Simulation summary

Q: What does HSE12 give for NbNi4(001) surface (space group Imma, No. 74) (12.2 Å thick film)?
A: The average DOS within approximately ±0.2 eV of the Fermi level is 0.350 states/eV per atom.

Q: What does HSE06 give for the (010) surface of SrCa2In2Ge (space group Cmcm) (5.8 Å film)?
A: The calculated energy band gap is 0.00 eV.

Q: What does LDA give for SnSi3CGe3 (space group Pmm2, No. 25)?
A: The average DOS within approximately ±0.4 eV of the Fermi level is 0.159 states/eV per atom.

Q: What does PET-OMat-S (machine-learned potential) give for a neutral hydrogen self-interstitial in CsGaBiH (space group P3m1, No. 156) (36-atom supercell, elemental reference states)?
A: The E_f is 0.59 eV.

Q: What does PBEsol give for a neutral Pd-on-Al antisite in Pd9Al2Bi (space group P4/mmm) (48-atom cell, from the pure elements)?
A: The E_f is 2.74 eV.

Measurements on Cd0.2Hg0.8Te (alloy, F-43m) find a band gap of 0.16 eV (298 K, optical absorption).
Q: What does HSE06 give for ordered Cd0.2Hg0.8Te (space group Imm2, No. 44)?
A: The calculated energy band gap is 0.18 eV.

Task: estimate the PBEsol result for a neutral tantalum vacancy defect (site 2 of 2) in ordered Ta2W0.5Mo2.5 (space group P4/mmm, No. 123) (40-atom supercell, elemental reference states).
Answer: E_f 5.03 eV

Task: estimate the PBEsol result for MgIn2SnO6 (space group R3, No. 146).
Answer: formation energy -1.90 eV per atom

Q: What does r2SCAN+D3(BJ) give for a 2D slab of zinc perrhenate (space group P-3m1, No. 164) (1-layer-thick film)?
A: The mean NN distance is 1.760 angstrom, the height difference Δz between the highest and lowest atoms is 6.952 angstrom and the cell length a is 5.743 angstrom.

Q: What does PBEsol give for InGa2Sb3(110) surface (space group C2221, No. 20) (12.0 Å thick film)?
A: The average DOS within approximately ±0.2 eV of the Fermi level is 0.416 states/eV per atom.

Task: estimate the PBEsol result for CoPt3Ni3 (space group R3m, No. 160).
Answer: lowest zone-center optical phonon frequency (negative if imaginary) 44.84 1/cm

Q: What does HSE06 give for Ca substituting for Ba (site 2 of 2) in Ba3ScNb2O9 (space group P-3m1) (1 in 6)?
A: The substitution energy is 0.66 eV.

Task: estimate the MACE-MPA-0 (machine-learned potential) result for V3Ag2 (space group I4/mmm, No. 139) (remark: doubtful: it relaxed to a cell whose proportions differ from the given one's by over 8%).
Answer: volume 15.4 Å^3/atom

Q: What does r²SCAN give for Hg substituting for Zn in ilmenite-type ZnTiO3 (space group R-3) (1 in 8)?
A: The substitution energy is 3.27 eV.

Task: estimate the PBEsol result for Si4CGe3 (space group Cm).
Answer: vt (polycrystal) 3.876 km/s and Debye temperature from elastic constants 487.6 K

Q: What does r²SCAN give for La2InGaO6 (space group C2/m, No. 12)?
A: The formation energy is -2.90 eV per atom.

Q: What does rVV10 give for neutral fluorine in an interstitial position in Ta2WVS8 (space group Pmm2, No. 25) (24-atom simulation cell)?
A: The largest displacement magnitude among host-lattice atoms is 0.705 angstrom.

Q: What does r2SCAN+D3(BJ) give for a neutral sulfur vacancy defect (site 3 of 4) in TiSnS2Se2 (space group P3m1, No. 156) (48-atom supercell, elemental reference states)?
A: The E_f is 2.55 eV.

Task: estimate the PBEsol result for La8GeSe4S3 (space group R-3m, No. 166).
Answer: formation energy -1.98 eV per atom

Q: What does HSE06 give for neutral tungsten on the titanium site (site 1 of 2) in Ti2TaW2N5 (space group P3m1, No. 156) (40-atom simulation cell)?
A: The average DOS within approximately ±0.4 eV of the Fermi level is 0.295 states/eV per atom.

Task: estimate the HISS result for SrReF6(001) surface (space group Fm-3m, No. 225) (13.0 Å thick film).
Answer: electron affinity χ 2.88 eV

Task: estimate the HISS result for NaHgPS4(100) surface (space group I-4, No. 82) (6.3 Å thick film).
Answer: electron affinity χ 2.98 eV

Q: What does PBEsol+DMFT give for ferrous pyrophosphate (space group C2/m, No. 12)?
A: The calculated energy band gap is 3.79 eV.

Task: estimate the r2SCAN+rVV10 result for a sheet of Ca2MnI6.
Answer: ionization potential (IP) 6.49 eV

Task: estimate the SOGGA result for Y2Pd3CuGa4 (space group P-4m2, No. 115).
Answer: average DOS within approximately ±0.4 eV of the Fermi level 0.563 states/eV per atom

Task: estimate the r²SCAN result for Ir substituting for Si (site 1 of 2) in SiO2 (space group Ibam) (8.33% Ir).
Answer: total spin magnetic moment of the cell 1 μ_B and largest on-site spin moment 0.473 μ_B

Q: What does LDA give for BaHg2(110) surface (space group Imma, No. 74) (10.8 Å thick film)?
A: The work function is 3.15 eV.

Q: What does HSE06 give for HfIn7Bi8 (space group C2) (close pair)?
A: The average DOS within approximately ±0.4 eV of the Fermi level is 0.420 states/eV per atom.

Task: estimate the HSE06 result for Al substituting for Zn in Hf4ZnInN2 (space group P-6m2) (1 in 4).
Answer: substitution energy -0.44 eV

Task: estimate the AM05 result for a neutral silicon vacancy defect (site 1 of 3) in ordered Ge0.75Si0.25 (space group P3, No. 143) (72-atom simulation cell).
Answer: calculated E_LUMO − E_HOMO 0.000 eV

Q: What does EAM (force field) give for Fe2CoPt5Ni4 (space group P1)?
A: The vt (polycrystal) is 1.786 km/s and the Debye temperature from elastic constants is 260.1 K.

Q: What does r²SCAN give for RhZn2Al6 (space group P-62m, No. 189)?
A: The average DOS within approximately ±0.2 eV of the Fermi level is 0.298 states/eV per atom.